Simulation summary

SOGGA run on ordered K₀.₅Na₀.₅TlO(010) slab [Cm], film 3.5 angstroms in thickness finished: ionization potential = 3.3 eV
HLE17 run on Cu₂HfSe₃ [P2₁/m], two-dimensional (2D) nanosheet, thickness of 2 layers finished: ionization potential = 6.5 eV
rVV10 run on YHBrI [P3̄m1], two-dimensional (2D) nanosheet, thickness of 3 layers (remark: doubtful) finished: ionization potential = 6.1 eV
WC run on ordered In₀.₂Al₀.₈P₀.₂Sb₀.₈(100) slab [I4̄], film 9.6 angstroms in thickness finished: ionization potential = 4.8 eV